Simulation summary

Formula; Symmetry; Functional; Result
Mg₂GeS₄; I4̄2m, No. 121; r2SCAN meta-GGA; "average frequency weighted by the Mg partial VDOS 250 cm-1; average frequency weighted by the Ge partial VDOS 213 cm-1; average frequency weighted by the S partial VDOS 244 cm-1"
SrPd2P2; I4/mmm; r2SCAN meta-GGA; "average frequency weighted by the Sr partial VDOS 133 cm-1; average frequency weighted by the Pd partial VDOS 87 cm-1; average frequency weighted by the P partial VDOS 253 cm-1"
Fe₂Ba₂OS₂F₂; I4/mmm, No. 139; r2SCAN meta-GGA; "average frequency weighted by the Ba partial VDOS 105 cm-1; average frequency weighted by the Fe partial VDOS 150 cm-1; average frequency weighted by the O partial VDOS 338 cm-1; average frequency weighted by the S partial VDOS 206 cm-1; average frequency weighted by the F partial VDOS 242 cm-1"
Cd₃HgTe₄; I4̄2m, No. 121; r2SCAN+rVV10; "average frequency weighted by the Hg partial VDOS 59 cm-1; average frequency weighted by the Cd partial VDOS 94 cm-1; average frequency weighted by the Te partial VDOS 108 cm-1"
RhYO₃; Pnma, No. 62; r2SCAN meta-GGA; "average frequency weighted by the Y partial VDOS 180 cm-1; average frequency weighted by the Rh partial VDOS 244 cm-1; average frequency weighted by the O partial VDOS 445 cm-1"
Fe₂Y₂Si₂C; C2/m, No. 12; r2SCAN meta-GGA; "average frequency weighted by the Y partial VDOS 156 cm-1; average frequency weighted by the Fe partial VDOS 249 cm-1; average frequency weighted by the Si partial VDOS 297 cm-1; average frequency weighted by the C partial VDOS 549 cm-1"
ThSm₂S₅; Pnma, No. 62; r2SCAN meta-GGA; "average frequency weighted by the Sm partial VDOS 100 cm-1; average frequency weighted by the Th partial VDOS 106 cm-1; average frequency weighted by the S partial VDOS 228 cm-1"
Cr₂As; P4/nmm, No. 129; r2SCAN meta-GGA; "average frequency weighted by the Cr partial VDOS 171 cm-1; average frequency weighted by the As partial VDOS 167 cm-1"
CuBr2; C2/m; r2SCAN+rVV10; "average frequency weighted by the Cu partial VDOS 145 cm-1; average frequency weighted by the Br partial VDOS 114 cm-1"
ZnHgSe₂; I4̄2d, No. 122; r2SCAN+rVV10; "average frequency weighted by the Hg partial VDOS 60 cm-1; average frequency weighted by the Zn partial VDOS 145 cm-1; average frequency weighted by the Se partial VDOS 155 cm-1"
L12 Pt₃Mn; Pm3̄m, No. 221; r2SCAN meta-GGA; "average frequency weighted by the Mn partial VDOS 194 cm-1; average frequency weighted by the Pt partial VDOS 122 cm-1"
dibarium silicide (Ba₂Si); Fm3̄m, No. 225; r2SCAN meta-GGA; "average frequency weighted by the Ba partial VDOS 65 cm-1; average frequency weighted by the Si partial VDOS 166 cm-1"